NbW6 [C2/m, #12]; GFN1-xTB (tight binding); bulk elastic modulus 295 GPa
BiPS4 [I-4, #82]; LDA; bulk elastic modulus 37 GPa
ZrSiC2 [P63mc, #186]; PET-OMAD-S (machine-learned potential); bulk elastic modulus 160 GPa
V3AlC2 [P63/mmc, #194]; MACE-MPA-0 (machine-learned potential); bulk elastic modulus 232 GPa